Simulation summary

Compound  Symmetry  Case  Theory  Result
2H-CuAlO2  P63/mmc  Bi substituting for Al, 1 in 8  DFT (r2SCAN)  lattice parameter a 2.969 angstrom; cell parameter along the c axis 11.34 angstrom; avg. dopant–NN distance (6 neighbors) 2.222 angstrom; ΔV/V (per-atom volumes) 9.263 %
TaNbW2Se8  P3m1  V substituting for W (site 2 of 2), 1 in 8  r2SCAN+rVV10  lattice parameter a 3.382 angstrom; cell parameter along the c axis 25.97 angstrom; avg. dopant–NN distance (6 neighbors) 2.504 angstrom; ΔV/V (per-atom volumes) -0.117 %
ordered SnS$_{1.5}$Se$_{0.5}$  P3m1  -  r2SCAN+D3(BJ)  lattice parameter a 3.702 angstrom; cell parameter along the c axis 12.05 angstrom
TiTaNbRu$_{3}$  P4mm  -  DFT (r2SCAN)  lattice parameter a 3.068 angstrom; cell parameter along the c axis 9.788 angstrom